first transition state in the aqueous cleavage of the Si-Si bond of SiF3-SiH3 (a cluster model of silicon) by HF2⁻, 3 further explicit waters, etchant at 1 mol/L, associative path; at this point: Si-F forms by B3LYP-D4/C-PCM -> Si–Si(leaving group) distance 2.320 Å, imag. freq. (abs. value) 136 cm-1, bond-forming Si–F distance 2.290 Å, angle of the bond being formed to the leaving-group bond 76 °
intermediate in the aqueous cleavage of the Si-Si bond of SiH(SiH3)2-SiH3 (a cluster model of silicon) by HF with acetic acid, 3 further explicit waters, etchant at 1 mol/L, its parts already together, associative path; at this point: adduct by B3LYP-D4/C-PCM -> Si–Si(leaving group) distance 2.468 Å, new-bond length d(Si–F) 1.943 Å, new bond–leaving group bond angle 175 °
first transition state in the aqueous cleavage of the Si-Si bond of SiF2-Si on an edge of a ten-atom cage cut from silicon and capped with H, as on a (100) face (a cluster model of silicon) by water, 3 further explicit waters, in pure water, associative path; at this point: Si-O forms and H transfer by B3LYP-D4/C-PCM -> Si–Si(leaving group) distance 2.367 Å, imag. freq. (abs. value) 357 cm-1, bond-forming Si–O distance 1.865 Å, angle of the bond being formed to the leaving-group bond 93 °
the gas-phase reaction Ru(C6H6) + Si(OH)3(Si(OH)3) → Ru(Si(OH)3)2(C6H6), second reactant: a molecular model of an oxygen vacancy, which is an Si-Si bond; surface modeled: silica by ωB97X-D3(BJ) -> silicon-silicon internuclear separation in the reacting bond of the second reactant 2.32 Å, Si-Si Mayer bond order (reacting bond, second reactant) 0.88, Hirshfeld charge of the reacting Si atom in the second reactant 0.42 e